First-principles data

According to r²SCAN on r²SCAN+rVV10 geometries, the reaction Si-H + H2 → Si-H + H2 of one molecule with one Si-H bond in amorphous SiC:H with a hydrogen content of 42 at.% (simulation cell Si40C44H60) (local environment of one 1.49 Å bond selected for an energetically low transition state: target Si linked to 1 H and 3 C, outgoing H to 1 Si) (remark: not checked against measurements; the glass is a bond-switching model) has a reactant complex energy with respect to the isolated molecule and the empty glass of 0.08 eV.